Computed values

When rock-salt scandium bismuthide [Fm3̄m] is calculated with DFT (r2SCAN), the phonon-limited resistivity at 300 K along the best direction in r2SCAN is 19.57 μΩ cm. When InCdPdLi [F4̄3m] is calculated with DFT (r2SCAN), the phonon-limited resistivity at 300 K along the best direction in r2SCAN is 5.97 μΩ cm, the ratio of the highest to the lowest resistivity by direction in r2SCAN is 1, the phonon-limited resistivity at 77 K by Ziman's formula in r2SCAN is 1.16 μΩ cm, the rise of the phonon-limited resistivity with temperature at 300 K in r2SCAN is 0.354 % per K, the Drude lifetime of the electrons at 300 K in r2SCAN is 13.0 fs and the plasma energy in r2SCAN is 7.96 eV. When Ga₂Zr [Imma] is calculated with DFT (r2SCAN), the phonon-limited resistivity at 300 K along the best direction in r2SCAN is 18.18 μΩ cm, the ratio of the highest to the lowest resistivity by direction in r2SCAN is 1.27, the phonon-limited resistivity at 77 K by Ziman's formula in r2SCAN is 2.90 μΩ cm, the rise of the phonon-limited resistivity with temperature at 300 K in r2SCAN is 0.366 % per K, the Drude lifetime of the electrons at 300 K in r2SCAN is 32.2 fs and the plasma energy in r2SCAN is 2.75 eV. When InHgLu [P6₃mc] is calculated with DFT (r2SCAN), the phonon-limited resistivity at 300 K along the best direction in r2SCAN is 19.34 μΩ cm. When CoLaGeSi₂ [I4mm] is calculated with DFT (r2SCAN), the phonon-limited resistivity at 300 K along the best direction in r2SCAN is 32.42 μΩ cm, the ratio of the highest to the lowest resistivity by direction in r2SCAN is 1.21, the phonon-limited resistivity at 77 K by Ziman's formula in r2SCAN is 4.24 μΩ cm, the rise of the phonon-limited resistivity with temperature at 300 K in r2SCAN is 0.381 % per K, the Drude lifetime of the electrons at 300 K is 11.9 fs and the plasma energy in r2SCAN is 3.45 eV. When BeRh₂Hf [Fm3̄m] is calculated with DFT (r2SCAN), the phonon-limited resistivity at 300 K along the best direction in r2SCAN is 13.79 μΩ cm. When In₄Rb [I4/mmm] is calculated with DFT (r2SCAN), the phonon-limited resistivity at 300 K along the best direction in r2SCAN is 17.59 μΩ cm. When InMg₂ [P6̄2m] is calculated with DFT (r2SCAN), the phonon-limited resistivity at 300 K along the best direction in r2SCAN is 9.80 μΩ cm, the ratio of the highest to the lowest resistivity by direction in r2SCAN is 1.63, the phonon-limited resistivity at 77 K by Ziman's formula in r2SCAN is 2.60 μΩ cm, the rise of the phonon-limited resistivity with temperature at 300 K in r2SCAN is 0.35 % per K, the Drude lifetime of the electrons at 300 K in r2SCAN is 9.7 fs and the plasma energy in r2SCAN is 6.18 eV.